{"formula": "α-cristobalite SiO2(101) with a single-silanol density of 4.9 nm⁻²", "case": "band of the O-H stretch of weakly hydrogen-bonded OH bonded to Si (the higher in wavenumber of 2 such; 2 modes per cell) at the reacting site before the step Hf-O-H* + HfCl4 → Hf-O-HfCl3* + HCl (earlier: HfCl4 binds at O-H and loses Cl as HCl, then H2O replaces the grafted group's Cl with OH, releasing HCl (three times)), A_cell = 1.6 nm²", "xc": "DFT (PBEsol)", "average bond length for the stretching mode [angstrom]": 0.978}
{"formula": "otherwise H-passivated (110) surface of Si", "case": "band of the Si-H stretch of SiH bonded to three Si (2 modes per cell) beside the reacting site before the step AsH3(g) → AsH2* + H* (at two bonded surface atoms (bare Ge and bare Ge)), A_cell = 1.3 nm²", "xc": "rev-vdW-DF2", "average bond length for the stretching mode [angstrom]": 1.509}